Simulation summary

## CaB₂GeO₆ (R3̄, no. 148), lead replacing germanium, 1 in 4
r2SCAN results
substitution energy E_sub: 3.05 eV

## MoSn₃S₄Te₄ (Cm, no. 8), selenium replacing tellurium (4-fold site), 1 in 8
rMS-RPBEl results
remark: doubtful: it includes the strain energy of another functional's geometry
substitution energy E_sub: -0.51 eV

## hexagonal GaTe (P6₃/mmc, no. 194), magnesium replacing tellurium, 1 in 16
r2SCAN results
remark: doubtful: it includes the strain energy of another functional's geometry
substitution energy E_sub: 2.60 eV

## rhombohedral LiNbO₃ (R3c, no. 161), hydrogen replacing lithium, 1 in 14
r²SCAN+rVV10 results
substitution energy E_sub: 2.51 eV

## SrPtGa₃ (C2/c, no. 15), lithium replacing gallium (5-fold site), 1 in 18
r2SCAN results
substitution energy E_sub: 0.76 eV

## CeMo2CSi2 (P4/mmm), Ga substituting for Si, 1 in 8
BEEF-vdW results
substitution energy E_sub: 0.43 eV

## half-Heusler HfIrSb, yttrium replacing hafnium, 1 in 16
PET-OMat-S (machine-learned potential) results
substitution energy E_sub: -0.16 eV

## Hg3Zn3SeTe5 (Pm), Ga substituting for Hg (site 3 of 3), 1 in 6
PBEsol+D3(BJ) results
remark: doubtful: it includes the strain energy of another functional's geometry
substitution energy E_sub: 0.16 eV